DFT results

OH-terminated α-cristobalite SiO2(101) bearing 4.9 single Si–OH groups per square nanometer, Al atom (in AlClHO; bonded to O and Cl, and to 2 O of the surface) of the adsorbed product of the step O-AlCl2* + H2O → O-AlCl(OH)* + HCl (earlier: AlCl3 monomer binds at O-H and loses Cl as HCl), adsorbed at an areal density of 0.61/nm² / HSE06 ΔSCF on r2SCAN+rVV10 geometries (remark: not checked against measurements; the product may have lower forms) / shift in Al 2p3/2 core ionisation energy relative to aluminum attached to 3 Cl in AlCl3 gas -1.93 eV
HCl adsorbed on Si-terminated IrSi(011) (axes b < a < c) / r2SCAN+rVV10//rev-vdW-DF2 (remark: the same calculation in rev-vdW-DF2 missed its lab check) / adsorption energy ΔE_ads (exothermic negative) -0.39 eV
polar orthorhombic (Pca21) Hf0.5Zr0.5O2 with Ce on 6.25% of the cation sites, stress-free, one quasi-random Hf15Zr15Ce2O64 cell, uniform polarization reversal with the polar and spacer layers swapping roles / r2SCAN+rVV10 (remark: not checked against measurements; another path to the same state is lower) / energy barrier for polarization reversal 90.9 meV per formula unit
4H-silicon carbide, Ag substitutional on Si, ground-state structure at each charge state q / DFT-r2SCAN (remark: the spin is unsure; not checked against measurements) / relaxation volume at charge -1, Fermi level at the top of the valence band 9.2 Å^3 / charge-state -1 relaxation volume, Fermi level pinned to the conduction band edge 8.9 Å^3 / change in formation energy per unit tensile biaxial strain in the (001) plane for charge state -1 with the Fermi level at the valence band maximum -135 meV/% / strain derivative of the defect formation energy under uniaxial tension along [100], charge state -1, Fermi level at the VBM -54 meV/%
gaseous SOF3, name: trifluorooxosulfur / ωB97M-V without VV10//ωB97X-D3(BJ) / dipole moment 1.05 D
indium zinc oxide (amorphous, 1 In per 3 Zn), O atom (bonded to 2 In and 2 Zn; 2.65 Å from the defect) at interstitial H (charge -1; as H on metal; nearest metals Zn at 1.6 Å, Zn at 1.9 Å, In at 2.9 Å, Zn at 3.0 Å and Zn at 3.0 Å) / DFT-r2SCAN (remark: not checked against measurements; a learned potential made the glass; usually not the lowest form at this charge; without the cell's charged background, about 0.2 eV higher per unit of positive charge; with the core hole its sign may differ) / ΔEB(O 1s, initial state) with respect to the pristine-film O average 0.09 eV / initial-state O 1s core-level shift (CLS) from the same atom's binding energy in the pristine structure -0.13 eV
two-atom system of uncharged P and Mo in free space, lowest-energy state found, zero impact parameter, as a function of c.m. collision energy / scalar-relativistic ωB97M-V (remark: not checked against measurements) / distance of closest approach at 1000 eV 0.529 Å / distance of closest approach at 3000 eV 0.3581 Å
ullmannite-type NiSbSe, r2SCAN-optimized geometry / r2SCAN with spin–orbit coupling / resistivity–mean free path product, constant-λ approximation 22.8 ×10⁻¹⁶ Ω m²